## ScHfBi [I4/mmm]
DFT (PBEsol) results
formation energy: -0.47 eV per atom

## Al3AuZr2 [R-3m]
HSE06 hybrid DFT results
formation energy: -0.68 eV per atom

## C4H4I2ZnN2 [Imma]
HSE06+D3(BJ) results
remark: doubtful: it includes the strain energy of another functional's geometry
formation energy: -0.16 eV per atom

## MnNi5 [Cmmm]
DFT (PBEsol) results
formation energy: -0.05 eV per atom

## PbSe3SnZn [I4mm]
HSE06 hybrid DFT results
remark: doubtful: it includes the strain energy of another functional's geometry
formation energy: -0.47 eV per atom

## IrSeSO8 [Cm]
HSE06+D3(BJ) results
remark: doubtful: it includes the strain energy of another functional's geometry
formation energy: -0.73 eV per atom

## CaCuO2 [P4/mmm]
r²SCAN-L results
formation energy: -1.97 eV per atom

## Ag6Au2Sb [Immm]
DFT (PBEsol) results
formation energy: 0.00 eV per atom